Calculated properties

Within PET-MAD-S 1.6 (machine-learned potential), TlAlPo2 [I4/mcm] is found to have a lowest zone-centre optic mode frequency (negative when imaginary) of 19.02 cm-1.
Within PBEsol, FePt$_{2}$W [No. 123] is found to have a lowest zone-centre optic mode frequency (negative when imaginary) of 93.39 cm-1.